When Ge5STe4 in C2/m is calculated with HSE06, the calculated bandgap energy is 0.5 eV.
When Ti3Ag in Pm-3n (-1% biaxial strain in the (001) plane) is calculated with HISS, the calculated bandgap energy is 0.0 eV.
When Zr6PtSb2 in P-62m is calculated with HSE06, the calculated bandgap energy is 0.0 eV.
We ran GW (G0W0 from PBE) on Pb3GeS4 in Amm2 (in the Pb3SnS4 lattice) and found that its calculated bandgap energy is 1.3 eV.
When KHCl2 in I4/mcm is calculated with r2SCAN-L, the calculated bandgap energy is 6.1 eV.
We ran HSE12s on InAl3N2Sb2 in R3m and found that its calculated bandgap energy is 0.0 eV.
When Mo4S3SeTe4 in P3m1 (under biaxial strain of +1.6% in the (0001) plane) is calculated with r2SCAN+rVV10, the calculated bandgap energy is 0.0 eV.
When RbClF in I4/mmm is calculated with r²SCAN, the calculated bandgap energy is 3.4 eV.
When Mo2Ru3Al in P4/mmm is calculated with rev-vdW-DF2, the calculated bandgap energy is 0.0 eV.
When TiHfNbC3 in Imm2 is calculated with HSE12s, the calculated bandgap energy is 0.0 eV.
We ran HSE06 on AlB2N3 in P63mc (under biaxial strain of -0.5% in the (0001) plane) and found that its calculated bandgap energy is 5.2 eV.
When CdSnAs2 (I-42d) is measured, the band gap is 0.26 eV (chalcopyrite). When chalcopyrite cadmium tin arsenide in I-42d is calculated with HSE06, the calculated bandgap energy is 0.2 eV.
We ran r2SCAN+rVV10 on Mn2YBiO6 in R3 (on the lattice of Mg2YBiO6) (remark: doubtful: the gap is so narrow that the bands may be crossed or inverted) and found that its calculated bandgap energy is 0.0 eV.
We ran TASK on InGaAlBSb4 in Pm and found that its calculated bandgap energy is 0.0 eV.
We ran GW (G0W0 from r2SCAN) on KNaCdTe2 in I-4m2 and found that its calculated bandgap energy is 2.1 eV.
We ran PBEsol on Li2Be2PAs in P4mm and found that its calculated bandgap energy is 1.0 eV.